Computed values

formula & space group & case & theory & remark & result \\
\hline
Sr2GeO4 & Ama2 & - & M05-2X & - & theoretical largest energy gap near the Fermi level 8.010 eV; theoretical HOMO-LUMO gap 8.010 eV \\
Mg3S2Se & Immm & P substituting for S, 1 in 18 & HSE06 & doubtful & theoretical largest energy gap near the Fermi level 1.878 eV \\